Simulation summary

formula	symmetry	method	result
ScPd6Sn2	C2/m	r2SCAN	partial DOS of Sc 3d states at E_F per eV and Sc atom 0.43; partial DOS of Pd 4d states at E_F per eV and Pd atom 0.21; partial DOS of Sn 5s states at E_F per eV and Sn atom 0.056; partial DOS of Sn 5p states at E_F per eV and Sn atom 0.38
Sc2WRu3	Cmmm	r2SCAN	partial DOS of Sc 3d states at E_F per eV and Sc atom 0.12; partial DOS of W 5d states at E_F per eV and W atom 0.46; partial DOS of Ru 4d states at E_F per eV and Ru atom 0.18